Calculated properties

Compound  Space group  Case  Theory  Wire-grid extinction ratio at 248 nm [dB]  Wire-grid transmittance at 248 nm [%]
orthorhombic WBi<sub>4</sub>O<sub>8</sub>Te  No. 30  -  Meep, on r2SCAN with the gap of HSE06  45.5  41
delafossite AgRhO2  R-3m  gap: HSE06, wavelength: 248, period: 100, width: 30, height: 150  Meep, on PBEsol with the gap of HSE06  49.1  39
rock-salt mercuric telluride  -  -  Meep, on r2SCAN+rVV10  15.7  42
trigonal Ag<sub>4</sub>Li<sub>2</sub>Te<sub>3</sub>  No. 164  -  Meep, on r2SCAN+D4 with the gap of HSE06  42.2  41
Pb6TiO8  P21  -  Meep, on r2SCAN with the gap of HSE06  45.8  41
AgBi8Cu7O8Se2S6  Pm  -  Meep, on r2SCAN+rVV10 with the gap of HSE06  58.0  40
Mg3Ru3Al2B16  P-62m  -  Meep, on r2SCAN  36.5  44
orthorhombic Pd<sub>3</sub>CuO<sub>6</sub>  No. 65  -  Meep, on r2SCAN+U  18.5  43